Computed values

compound	system	method	remark	result
bare NiSi(010), in the setting Pnma, whose b is the shortest axis	C atom (in C4F6, which has no bond to the surface; bonded to 2 F and 2 C; one of 2 alike) of reacted octafluorocyclobutane (split into C4F6 (with no bond to the surface) and 2 × F (on Si)), coverage 0.89 per nm²	PBEsol ΔSCF on r²SCAN+rVV10 geometries	not checked against measurements; the thin slab distorts; the surface is metastable, as it has a lower form; other products may be lower; a charge-transfer final state, so the main line may lie higher	core-level C 1s binding-energy shift (relative to C bonded to 2 F and 2 C in gaseous C4F8, after adding the adsorbate-free surface's work function) -1.97 eV
(01-12) surface of α-AlF3 at its pentacoordinate site	reaction Al(acac)2* + F* → Al vacancy + AlF(acac)2(g) at a top Al atom (originally bonded to 5 F), lateral cell area of 1.92 nm²	RPBE//r²SCAN+rVV10	not checked against measurements; a state may be metastable	energy change on desorption of the etch product 1.00 eV